Computed values

Q: What does LDA give for GaZnHgP2 (P2/m, monoclinic)?
A: The energy of formation is 0.09 eV/atom.

Q: What does HSE06@PBE give for ordered In0.25Ga0.75Se (Cm, monoclinic) (uniaxially strained by +2.25% along [100], zero transverse strain)?
A: The calculated band gap is 1.37 eV.